First-principles data

hybrid DFT (HSE06) run on 4H-SiC (P63mc), Cl_C–B_Si, 4H polytype, charge +1, spin 1/2, on the hexagonal site of C and the quasi-cubic site of Si, about C1 symmetry, nucleus: B with 3 C at 1.64 to 1.65 Å, part of the defect, 3.96 Å from the atom with the most spin (remark: in a test radical the isotropic part was over 25% off the all-electron value) finished: smallest-magnitude principal value of the ¹¹B hyperfine tensor = 0.94 MHz, intermediate-magnitude principal value of A(¹¹B) = 1.15 MHz, boron-11 HFC principal value (largest in magnitude) = 5.35 MHz, core polarisation term of the ¹¹B isotropic HFCC = -1.82 MHz
RPBE//rev-vdW-DF2 run on Co(iPr-amd)2 adsorbed on Si-terminated CoSi2(111) precovered with 0.7 iPr-amd per nm², 1.49 nm² cell, iPr-amd: N,N'-diisopropylacetamidinate (remark: the same calculation in rev-vdW-DF2 missed its lab check on clean surfaces; may be bound too weakly, as this method favours another spin) finished: adsorbate binding energy (negative = attractive) = 2.89 eV
DFT (r2SCAN) run on excess Al atom in non-crystalline La2Hf2O7, charge +1, mean over cells' lowest sites (remark: a learned potential made the glass; charge or spin leaves the guest in some cells) finished: Bader charge on the Al atom = 2.00 e, total magnetisation = 0.0 μ_B
hybrid DFT (HSE06) run on w-AlN, V_N–Ca_Al, net spin 1 μB at charge -1 and 0 μB at charge -2 (remark: such values missed their lab check) finished: Franck–Condon relaxation energy in charge state -1 after a vertical transition from charge state -2 = 0.74 eV, electron–phonon coupling strength (Huang–Rhys factor) in charge state -1, from the geometry of charge state -2 = 13, effective vibrational quantum ħΩ at charge -1 along the generalized coordinate Q between charge states -1 and -2 = 48 meV, Franck–Condon relaxation energy in charge state -2 after a vertical transition from charge state -1 = 0.70 eV, electron–phonon coupling strength (Huang–Rhys factor) in charge state -2, from the geometry of charge state -1 = 12, effective vibrational quantum ħΩ at charge -2 along the generalized coordinate Q between charge states -1 and -2 = 49 meV
LAK on r²SCAN geometries run on R3m-phase InGaZnO4 doped on the Zn site at Sb/(Sb + Zn) = 25 at.% (3.1×10²¹ Sb atoms/cm³), crystal with Ga and Zn in separate layers, periodic array of neutral dopants, at the undoped r2SCAN lattice, site symmetry 1, no spin-orbit coupling (remark: not checked against measurements; the host is distorted throughout the cell; another form is close in energy, and other methods may prefer it) finished: change in CBM energy due to doping, with the host atom cores as reference = 0.755 eV, conduction-band-edge spectral weight after doping = 59 %, fraction of the conduction band edge state on antimony = 14 %
DFT (r2SCAN) run on near-interface As dangling bond back-bonded to three Ga atoms in HfO2/GaAs(110), 1.2 Å into the GaAs from interface 2, the lower (110) face of GaAs against HfO2, total charge +1, reaction: As-H → bare As + H in a nearby bond (remark: one path at one site in one model; the bonds that change differ from those named; a carrier stays in the bands, so the reacting atoms have another charge; only H's modes are counted; not checked against measurements) finished: ZPE correction to the forward barrier (H) = -0.106 eV, zero-point vibrational energy (ZPVE) correction to the forward barrier height, deuterium case = -0.075 eV, zero-point energy correction to the reverse barrier for hydrogen = -0.104 eV, zero-point vibrational energy correction to the reverse activation barrier, deuterium isotope = -0.074 eV, zero-point energy correction to the reaction energy, with hydrogen = -0.002 eV, change in reaction energy due to zero-point energy, deuterated = -0.002 eV
rev-vdW-DF2 run on splitting of CHC(C)O* into co-products CCO* and CH* on the (100) face of iridium (remark: not checked against measurements) finished: energy change of the surface reaction, each species adsorbed on its own = -1.02 eV
DFT (LDA) run on Hf0.5Zr0.5O2:Sr (3.12 cat%) in the monoclinic P21/c phase with compensating V_O on 1.56% of sites, clamped to the polar phase's (111) plane at +3% biaxial strain, in its own lowest orientation, one quasi-random Zr16Hf15SrO63 cell (remark: not checked against measurements) finished: energy above the polar Pca2_1 film = -42.0 meV per formula unit
r²SCAN+rVV10 run on zinc cluster of 3 atoms on Ru(0001) precovered with a complete H layer in fcc threefold hollows, lowest flat-lying form finished: smallest Zn-Zn separation within the cluster = 2.50 Å, shortest interatomic distance to H in the surface = 2.00 Å, overall charge state of the cluster from Bader charge analysis = 1.04 e, sum of the Hirshfeld spin moments of the cluster atoms = 0.0 μ_B, adhesion energy relative to the free cluster frozen in its supported geometry (positive = bound) = 3.17 eV
PBEsol on r²SCAN+rVV10 geometries run on a free-standing (111) film of 6 cation layers cut from polar orthorhombic (Pca21) Hf0.5Zr0.5O2, polar axis c, Hf and Zr in alternate planes, with 1 × (OH⁻ added on the positive face and H⁺ added on the negative face), doped with 1 Ge for Hf per 45 Å² cell, dopants in the outermost cation layer at the polarization's positive face (remark: not checked against measurements; sensitive to the arrangement of H) finished: E_vac offset change vs. undoped film (P+ face minus P− face) = 1.06 eV
DFT (r2SCAN) run on Al0.67Sc0.33N with dual cation substitution by Ca (2.08%) and Si (2.08%) in the layered-hexagonal (h-BN-type) phase, layers held planar, stress-free, one quasi-random Al30Sc16SiCaN48 cell (remark: not checked against measurements) finished: energy referenced to the wurtzite polymorph = 93.4 meV per formula unit
DFT (r2SCAN) run on orthorhombic Ta2Bi2SrO9 (Cmc21), Mn_Sr finished: unpaired-spin count for q = +4 = 1, unpaired-spin count for q = +3 = 2, unpaired-spin count for q = +2 = 3, unpaired-spin count for q = +1 = 4, unpaired-spin count for q = 0 = 5, μ_Mn in the PAW sphere at defect charge state q = +4 = 1.98 μ_B
ωB97M-V//ωB97X-D3(BJ) run on the gas-phase dissociation Co(CF3)(CO)4⁻ → Co(CO)4⁻ + CF3 (remark: not checked against measurements; far from the other functionals; the double hybrid and the other functionals disagree) finished: fragmentation energy at 0 K = 1.05 eV
CCSD(T)//ωB97X-D3(BJ) run on gas-phase dissociative electron attachment e⁻ + ZrCp(OH)2 → Zr(OH)2⁻ + Cp (remark: not checked against measurements) finished: 0 K thermochemical threshold energy = 3.99 eV
RPBE//rev-vdW-DF2 run on PF3 adsorbed on the Ru/Si-terminated (110) facet of RuSi with CsCl-type structure at an P precoverage of 6.2 per nm², 0.97 nm² cell (remark: the same calculation in rev-vdW-DF2 missed its lab check on clean surfaces) finished: adsorbate binding energy (negative = attractive) = -0.02 eV, adsorption energy difference from the bare surface (positive if weaker) = 0.96 eV
HSE06 on r²SCAN geometries run on amorphous In-Zn mixed oxide with a molar In-to-Zn ratio of 2:1, Zn atom (bonded to 4 O; 2.84 Å from the defect) at an O vacancy with one H 3.7 Å away (charge -1; as H on metal; the missing O was bonded to 1 In and 2 Zn; the metals nearest to the vacant site are Zn at 1.7 Å, In at 1.8 Å, Zn at 1.8 Å, Zn at 3.0 Å and In at 3.4 Å) (remark: such values missed their lab check; a learned potential made the glass; it may ionize in a larger cell; metals trap two of the electrons, and in HSE06 such forms are almost never as stable as charge +1) finished: C_Q(⁶⁷Zn) = 23.0 MHz